the perovskite modification of SmAlO3 (space group Pnma, zero stress, pseudocubic axes with a ≤ b ≤ c) was studied in r²SCAN+rVV10 (remark: this method missed its lab check), where its a-axis soft-mode frequency equals 204 cm^-1, its soft phonon frequency for polarization along b equals 189 cm^-1, its ω_soft (E ∥ c) equals 189 cm^-1, its soft-mode fraction of the ionic dielectric constant along a equals 0.68, its ratio of the soft-mode dielectric strength to the ionic permittivity along b equals 0.38 and its fraction of the c-axis ionic permittivity due to the soft mode equals 0.38.
Ta(NH2)Br3* → TaBr3* + NH2* on the N-terminated ε-TaN(10-11) surface was studied in RPBE//rev-vdW-DF2 (remark: an earlier saddle may be higher; further bonds break past the saddle), where its activation barrier relative to the adsorbed reactant equals 0.44 eV.
an isolated pair of neutral Zn and Zr atoms (lowest electronic state found, the interaction energy over the bare nuclei's repulsion) was studied in scalar-relativistic r²SCAN (remark: not checked against measurements), where its screening function at r = 0.7 Å equals 0.0231, its screening function at r = 0.8 Å equals 0.0153 and its screening function at r = 0.9 Å equals 0.0105.
the dissociation of Co(CO)(NO)* into Co(NO)* and CO* on the Co/Si-terminated CoSi(100) surface precovered with 15.4 Si atoms per nm² (lateral cell area: 1.17 nm²) was studied in r²SCAN+rVV10//rev-vdW-DF2 (remark: the same calculation in rev-vdW-DF2 missed its lab check on clean surfaces' barriers; the surface itself rearranges; the layer rearranges into a higher form than its reference, and a lower one may exist; the slab's lower magnetic state isn't used), where its activation barrier relative to the adsorbed reactant equals 1.43 eV.
Within LAK on r²SCAN geometries, an O atom (bonded to 4 In; 3.62 Å from the defect) at interstitial H (charge +1; as a hydroxyl; nearest metals In at 2.7 Å, In at 2.7 Å, In at 2.8 Å, In at 3.1 Å and In at 3.3 Å) in amorphous In2O3 (remark: such values missed their lab check; a learned potential made the glass; includes a lasting rearrangement of the glass) is found to have a ¹⁷O C_Q of -2.15 MHz.
Within HSE06, Si on Te's site in 2H-MoTe2 (P63/mmc) (with the pure elements as reservoirs) (remark: not checked against measurements) is found to have a formation energy (E_F = E_g/2) of 1.52 eV, a preferred defect charge q with the electron chemical potential at mid-gap of 0.00 e and a defect formation energy ΔH_D,q (q = 0, E_F = E_V) of 1.52 eV.
Within ωB97X-D3(BJ), gaseous Mg(OAc) (name: (acetato)magnesium) is found to have a r(Mg-O) (center to ligand) of 2.037 angstrom and an oxygen–magnesium–oxygen angle of 65 degrees.
F_i-Ge_Zr in monoclinic ZrO2 (#14) (charge -1, on the O site with 3 Zr at 2.05 to 2.16 Å, atom: O with 1 Ge at 1.83 Å and 3 Zr at 2.26 to 2.44 Å, 1.8 Å from the defect) was studied in r2SCAN, where its ground-state partial charge on oxygen from Bader analysis equals -1.33 e and its shift in the QTAIM atomic charge of O from its value in the defect-free crystal equals 0.03 e.
Within optB88-vdW//r²SCAN+rVV10, the reaction RuCpEt(CO)2 → C9H9O2Ru* + H* (by C-H scission; RuCpEt(CO)2 = dicarbonyl(cyclopentadienyl)(ethyl)ruthenium) at a full inhibitor layer of acetylacetone (enol) (bound by Hacac → C5H7O2* + ½ H2; 2.5 per nm²), less one molecule per cell, on bare ruthenium(0001) (slab cell with a surface area of 1.57 nm²) (remark: not checked against measurements) is found to have a TS energy relative to separated reactants of -0.29 eV, an activation barrier from the adsorbed state of 0.70 eV, an inhibitor-induced shift in transition-state energy (inhibited minus uninhibited surface, each at its best site) of 1.93 eV and an energy change of reaction from isolated reactants to adsorbed products of -0.72 eV.
Within r2SCAN, off-center substitutional Cl at the Al site in CaAl2 (#227) (remark: not checked against measurements) is found to have a formation energy relative to the most stable Cl site in the extreme Al-rich limit, where a native defect has zero formation energy of 0.73 eV, a formation energy relative to the most stable Cl site in the extreme Ca-rich limit, where a native defect has zero formation energy of 0.00 eV and a ΔE_f relative to the most stable Cl site (midpoint chemical potentials) of 0.00 eV.
Within rev-vdW-DF2, Al(C2H5) on the Al-terminated (110) surface of Al3Ti (remark: this method missed its lab check) is found to have a formation energy relative to Al(s), CH4(g) and H2(g) of 0.74 eV.
the gas-phase dissociative ionization e⁻ + ZrEt → Zr + C2H5⁺ + 2 e⁻ was studied in B2GP-PLYP-D3(BJ)//ωB97X-D3(BJ) (remark: not checked against measurements; a ground state's spin is unsure; an atom's spin-orbit lowering may be too small), where its reaction threshold energy from thermochemistry at 0 K equals 10.39 eV.